DFT results

## PdPt3Ge2 (Pmc21), neutral Pt vacancy (site 3 of 3), 24-atom cell
HSEsol results
D(E) averaged from about 0.4 eV below to about 0.4 eV above EF: 0.160 states/eV per atom

## Ti2PdAl8 (P4/mmm, No. 123)
HSE06 results
D(E) averaged from about 0.4 eV below to about 0.4 eV above EF: 0.372 states/eV per atom

## Lu2Pt (Pnma, No. 62)
r2SCAN+SOC results
D(E) averaged from about 0.4 eV below to about 0.4 eV above EF: 0.812 states/eV per atom

## ordered LaSe0.5S0.5 (P4/mmm, No. 123), Te_S, 1 of 8 replaced
r2SCAN results
D(E) averaged from about 0.4 eV below to about 0.4 eV above EF: 0.573 states/eV per atom